formula; symmetry; case; method; remark; result
aqueous conversion of [WOCl2(OH)2(H2O)]⁻ (distorted octahedral, doublet) to [WOCl2(OH)2]⁻ (trigonal bipyramidal, doublet); -; balanced by liquid water; LC-ωPBE-D3(BJ)/SMD//B3LYP-D4 with no outer waters; not checked against measurements; standard Gibbs energy change at 25 °C 1.6 kJ/mol
gaseous Pt(MeCp)Me2(NH2); -; name: amidodimethyl(methylcyclopentadienyl)platinum; G0W0@ωB97X-D3(BJ)//ωB97X-D3(BJ); not checked against measurements; "binding energy of occupied level 13 (counted from the highest, with levels of like energy grouped) 14.2 eV; binding energy of occupied level 14 (counted from the highest, with levels of like energy grouped) 14.7 eV; binding energy of occupied level 15 (counted from the highest, with levels of like energy grouped) 14.8 eV; binding energy of occupied level 16 (counted from the highest, with levels of like energy grouped) 15.1 eV; binding energy of occupied level 17 (counted from the highest, with levels of like energy grouped) 17.0 eV; binding energy of occupied level 18 (counted from the highest, with levels of like energy grouped) 18.0 eV"
wurtzite aluminum nitride; -; complex formed by Ca substituting for Al and Ga substituting for Al, charge +1, spin 1, about C1 symmetry, nucleus: Al with 4 N at 1.85 to 1.90 Å, 1.9 Å from the atom with the most spin; DFT-HSE06; the isotropic part lacks core polarization; "principal ²⁷Al hyperfine value (smallest in size) -13.3 MHz; principal ²⁷Al hyperfine value (middle in size) -14.4 MHz; principal ²⁷Al hyperfine value (largest in size) -14.8 MHz"
SiC (silicon carbide); P63mc; He_i at the (0001) triple Shockley SF (5,3), 4H polytype, Zhdanov numbers counted towards the Si face, charge 0; r²SCAN (VASP); -; "Bader charge of He (on the lowest site near the fault's middle) -0.1 e; shortest He-Si distance (on the lowest site near the fault's middle) 2.009 Å"
aqueous cleavage of the Si-H bond of Si(OH)3-H by OH⁻ with N(CH3)4⁺; -; 3 further explicit waters, etchant at 1 mol/L, its parts already together, associative path; B3LYP-D4/C-PCM; "this method missed its lab check; B3LYP-D4 and ωB97M-V disagree, so the saddle may be misplaced"; Gibbs energy rise at 25 °C (between the two points that set ωB97M-V's barrier) 82.6 kJ/mol
amorphous W39Si23N38 with one W atom replaced by Ga; -; mean over sites; PBEsol on r²SCAN geometries; "not checked against measurements; a learned potential made the glass; some hops don't start from their lowest state; some hops end in hardly any well; sites were chosen for an easy hop of the host's atom"; "barrier to hop into a neighbouring W vacancy 0.36 eV; activation energy of the vacancy hop relative to W's own (barrier difference less binding) -1.44 eV"
gas-phase reaction Ru(cyclo[CHCHCHCHN])(EtCp) + Si(NH2)4 → Ru(cyclo[CHCHCHCHN])(NHSi(NH2)3) + EtCpH; -; "second reactant: a molecular model of an amino group; surface modeled: silicon nitride; EtCpH: 1-ethylcyclopentadiene"; PW6B95-D3(BJ)//ωB97X-D3(BJ); "not checked against measurements; the saddle lies below the separated products; another of the model's groups binds in the highest saddle, which may lie too low"; activation enthalpy at 298 K (from separated reactants, singlet path) 193.3 kJ/mol
amorphous In-Ga-O with In:Ga = 1:2; -; "O atom (bonded to 3 Ga; 2.41 Å from the defect) at an O vacancy holding two H (charge 0; as two H on metals; the missing O was bonded to 3 Ga; nearest metals Ga at 1.9 Å, Ga at 2.3 Å, Ga at 2.4 Å, Ga at 2.9 Å and Ga at 3.0 Å)"; DFT-r2SCAN; "not checked against measurements; a learned potential made the glass; with the core hole its sign may differ"; "initial-state O 1s binding-energy shift (relative to its element's mean in the defect-free film) 0.04 eV; initial-state O 1s binding-energy shift (relative to the same atom without the defect) -0.19 eV"
amorphous oxide with a metal composition of In:Ga:Zn = 1:2:1; -; "O atom (bonded to 3 Ga and 1 Zn; 2.93 Å from the defect) at an O vacancy holding one H (charge +1; as H on metal; the missing O was bonded to 1 In and 2 Ga; nearest metals Ga at 1.8 Å, In at 2.3 Å, Zn at 2.8 Å, Zn at 2.8 Å and Zn at 3.1 Å)"; DFT-r2SCAN; "such values missed their lab check; a learned potential made the glass"; "quadrupole coupling C_Q of ¹⁷O -2.17 MHz; field-gradient asymmetry η 0.55"
corundum (alumina); -; Cr substituting for Al, charge -2, spin 5/2, about C3 symmetry, nucleus: Cr with 3 O at 2.01 Å, part of the defect and with the most spin; DFT-HSE06; -; "net spin on the atom (in its Voronoi cell) 4.371 electrons; net s spin on the atom (in its PAW sphere) 0.041 electrons; net p spin on the atom (in its PAW sphere) 0.058 electrons; net d spin on the atom (in its PAW sphere) 4.179 electrons"
the reaction Si2Cl6* → SiCl2SiCl3* + Cl* on Si-terminated CoSi2(111) precovered with 3.4 acac per nm²; -; 1.49 nm² cell, acac: acetylacetonate; harmonic transition-state theory on optB88-vdW//rev-vdW-DF2; "the same calculation in rev-vdW-DF2 missed its lab check on clean surfaces' barriers; the surface itself rearranges; the layer rearranges into a lower form than its reference; the layer has a lower arrangement that the search missed; counts from the reactant's rearranged layer; the top may be too high, as its layer is in a higher form than the reactant's; the barrier may be too low, as DFT didn't follow the whole path; may be too fast, as any rise to the separated fragments isn't counted"; "log10 of the forward rate constant in s⁻¹ (200 °C) 7.3; log10 of the forward rate constant in s⁻¹ (300 °C) 8.3; log10 of the forward rate constant in s⁻¹ (400 °C) 9.0"
S-substituted zinc blende ZnO (4.17% of anion sites); -; stress-free, Zn48O46S2 cell; r²SCAN+rVV10; -; "effective coordination number of Zn 3.9; mean bond length of Zn 1.974 Å; effective coordination number of O 4.0; mean bond length of O 1.970 Å; effective coordination number of S 4.0; mean bond length of S 2.248 Å"
amorphous In-Zn-O with In:Zn = 1:2; -; "Zn atom (bonded to 4 O; 2.37 Å from the defect) at interstitial H (charge -1; as a hydroxyl; nearest metals Zn at 2.4 Å, Zn at 2.4 Å, In at 2.6 Å, In at 2.7 Å and Zn at 2.7 Å)"; DFT-r2SCAN; "not checked against measurements; a learned potential made the glass; it may ionize in a larger cell; metals trap two of the electrons, and in HSE06 such forms are almost never as stable as charge +1; includes a lasting rearrangement of the glass; without the cell's charged background, about 0.2 eV higher per unit of positive charge; with the core hole its sign may differ"; "initial-state Zn 1s binding-energy shift (relative to its element's mean in the defect-free film) 0.13 eV; initial-state Zn 1s binding-energy shift (relative to the same atom without the defect) -0.01 eV"
interstitial O in amorphous In2O3; -; at a site where it rests at charge 0 as a peroxide ion, with O bonded to In at 2.21 Å, In at 2.42 Å, and O bonded to In at 2.25 Å, In at 2.32 Å, In at 2.56 Å; HSE06 (relaxed in HSE06); "a learned potential made the glass; not checked against measurements, and a related check on crystals missed; the RPA puts such levels lower in energy; one site in one model"; transition level below conduction band (0/-2) 0.86 eV
elementary step Hf(HBr)NBr2* → HfNBr2* + HBr* on HfN(100) with mixed Hf/N termination; -; -; harmonic transition-state theory on r²SCAN+rVV10//rev-vdW-DF2; "the same calculation in rev-vdW-DF2 missed its lab check on barriers; freeing the products takes more than this barrier; a reactant or product has no intact minimum"; "log10 of the forward rate constant in s⁻¹ (200 °C) 11.4; log10 of the forward rate constant in s⁻¹ (300 °C) 11.6; log10 of the forward rate constant in s⁻¹ (400 °C) 11.7"
ligand-exchange pathway from SiH(CH2CH3)(CH3)2 + Zn(C2H5)2 to SiH(CH2CH3)2(CH3) + Zn(C2H5)(CH3) in the gas phase; -; -; ωB97X-D3(BJ); -; "Si-C distance (reacting bond in the first reactant) 1.87 Å; Si-C Mayer bond order (reacting bond in the first reactant) 1.11; Hirshfeld charge on the Si in the first reactant 0.35 e; Zn-C distance (reacting bond in the second reactant) 1.96 Å; Zn-C Mayer bond order (reacting bond in the second reactant) 0.97; Hirshfeld charge on the Zn in the second reactant 0.48 e"